NaCl (Fm-3m), in tension along [111], other stresses relaxed by r²SCAN => length of the most stretched Na–Cl bond at 12.5% tensile strain 2.874 angstrom, length of the most stretched Na–Cl bond at 15% tensile strain 2.895 angstrom, length of the most stretched Na–Cl bond at 17.5% tensile strain 2.917 angstrom, length of the most stretched Na–Cl bond at 20% tensile strain 2.940 angstrom